{"formula": "intermediate in the aqueous oxidation of the Ge-Si bond of GeH3-SiH3 (a cluster model of SiGe) by H2O2 with NH3", "case": "3 further explicit waters, etchant at 1 mol/L, its parts already together, multistep oxidation; at this point: with the bond whole", "xc": "ωB97M-V/SMD//B3LYP-D4", "Wiberg bond index (WBI) for the Ge-Si bond to the departing group": 0.91, "intrinsic atomic orbital partial charge on the central germanium atom [e]": 0.14, "IAO charge on the leaving Si [e]": 0.57}
{"formula": "hydroxylated m-HfO2(-111) (2.3 terminal OH and 2.3 μ-OH per nm²)", "case": "band of the symmetric stretch of H bonded to Hf and Si (mixed with the antisymmetric stretch of H bonded to Hf and Si; 2 modes per cell) at the reacting site after the step O-H* + SiH3(NSi2H6) → O-SiH3* + disilazane, 1.3 nm² cell", "xc": "r²SCAN+rVV10", "remark": "the product may have lower forms", "share of the assigned vibration in the band [%]": 77}
{"formula": "amorphous ternary oxide containing indium and gallium in a mole ratio of 2 to 1", "case": "In atom (bonded to 5 O at 2.06 to 2.25 Å), defect-free, quenched sample 8", "xc": "HSE06 on r²SCAN geometries", "remark": "such values missed their lab check, which had only other elements; a learned potential made the glass", "¹¹⁵In quadrupole coupling C_Q (eQV_zz/h) [MHz]": 226}
{"formula": "amorphous phase of In-Ga-Zn-O with 1:3:6 cation stoichiometry", "case": "H atom (of a hydroxyl; nearest O at 0.971 and 2.50 Å; its O has Zn at 1.99 Å (which has 4 O), Zn at 2.01 Å (4 O), Zn at 2.04 Å (4 O)) at interstitial H (charge +1; as a hydroxyl; nearest metals Zn at 2.5 Å, Zn at 2.5 Å, Zn at 2.6 Å, Ga at 3.1 Å and In at 3.6 Å)", "xc": "LAK on r²SCAN geometries", "remark": "such values missed their lab check, which had only other elements; a learned potential made the glass; includes a lasting rearrangement of the glass", "quadrupolar coupling C_Q(²H) [MHz]": 0.283, "quadrupole asymmetry parameter η": 0.03}
{"formula": "ZrB2", "sg": "No. 191", "case": "one extra Os atom, having taken the site of one B, which it pushed off", "xc": "DFT-r2SCAN", "Os site moment, m(Os) [μB]": 0, "trace of the relaxation volume tensor [Å3]": 30.1, "nearest Os–B separation [angstrom]": 2.04, "nearest Os–Zr separation [angstrom]": 2.64}
{"formula": "an O vacancy with added 2 H near the interface of amorphous Al2O3 on SnO(001)", "case": "2.7 Å into the SnO from interface 1", "xc": "r²SCAN+rVV10", "remark": "one site in one model; one charge is only metastable; the passivant doesn't stay bonded at the defect; includes a wider rearrangement of the stack; the same calculation in HSE06 missed its lab check", "defect transition level (+4/+3) above E_V of SnO [eV]": 0.89, "defect transition level (+3/+2) above E_V of SnO [eV]": -0.57, "defect transition level (+2/+1) above E_V of SnO [eV]": 0.57, "defect transition level (+1/0) above E_V of SnO [eV]": 0.56}
{"formula": "Rh(100) with one Rh atom 1.8 Å below the surface replaced by Zr", "xc": "rev-vdW-DF2", "Δz of Zr from the topmost clean-surface atoms (positive outward) [angstrom]": -1.72, "distance of Zr from the ideal lattice position [angstrom]": 0.10, "nearest Zr–Rh separation [angstrom]": 2.66, "Bader effective charge of Zr [e]": 1.59, "largest atomic displacement in the host lattice [angstrom]": 0.09}
{"formula": "Mo_i in amorphous MgAl2O4", "case": "charge +1, Fermi level at mid-gap, mean over cells' lowest sites", "xc": "PBEsol on r²SCAN geometries", "remark": "not checked against measurements; a learned potential made the glass; this method may prefer other sites", "incorporation energy with respect to bulk Mo [eV]": 4.44, "solution energy relative to a free Mo atom [eV]": -2.68}
{"formula": "outward diffusion of O at the N-terminated ε-TaN(10-11) surface", "case": "1.2 O atoms/nm², from its most stable site 2.15 to 4.3 Å deep to that up to 2.15 Å deep", "xc": "BEEF-vdW on rescaled rev-vdW-DF2 geometries", "remark": "not checked against measurements; the saddle leads to a state with a displaced host atom; not the effective barrier, as the route passes a lower minimum that would trap the atom", "transition-state energy relative to the initial state, excluding zero-point energy [eV]": 1.15}
{"formula": "Al(iPr-amd)I2 adsorbed on Al/Cu-terminated η2-CuAl(001) (axes b < c < a)", "case": "iPr-amd: N,N'-diisopropylacetamidinate", "xc": "rev-vdW-DF2", "remark": "this method missed its lab check on binding energies; some starts fell apart, so it may be short-lived", "harmonic ΔG_ads at 200 °C, 10 Pa [eV]": -0.39, "harmonic ΔG_ads at 300 °C, 10 Pa [eV]": -0.06, "harmonic ΔG_ads at 400 °C, 10 Pa [eV]": 0.26}
{"formula": "rock salt GaN with Sr on 4.17% of the cation sites and Ti on 4.17% of the cation sites", "case": "stress-free, one quasi-random Ga44Sr2Ti2N48 cell", "xc": "HSE06 on r²SCAN+rVV10 geometries", "remark": "not checked against measurements", "valence band offset relative to the wurtzite phase (anion-aligned) [eV]": 0.06, "conduction band minimum relative to that of the wurtzite phase, anion-aligned [eV]": -1.11}
{"formula": "WSi2", "sg": "No. 139", "case": "Os dissolved, rich limits set by the pure elements or spontaneous vacancies, ignoring other compounds", "xc": "RPBE on r²SCAN geometries", "remark": "not checked against measurements; may not be converged with the cell's size; this route is in doubt", "Q_int (equilibrium, W-rich, from the most stable site) [eV]": 7.80, "Q_int (equilibrium, Si-rich, from the most stable site) [eV]": 8.71}